DFT results

The etch step (*Ge)SiCl3 + Cl(g) → *Ge• + SiCl4(g) (Cl• breaking the last Si-Ge back bond, from the Si side; once the site has reacted with 2 Cl2) on Si$_{0.5}$Ge$_{0.5}$(100)-(2×1) with one Cl per dimer atom (at a site where one Si atom starts bonded to Cl at 2.07, Cl at 2.07, Cl at 2.09, Cl at 2.68, Ge at 2.55 Å, 1.22 nm² cell) was studied in rev-vdW-DF2//r2SCAN+rVV10 (remark: r2SCAN+rVV10 missed its lab check on barriers; includes the strain of a crowded layer; one random arrangement of the alloy; semilocal DFT tends to lower or remove radicals' barriers; without the halogen atom's spin-orbit coupling), where its transition-state energy (relative to the separated reactants) equals -0.19 eV.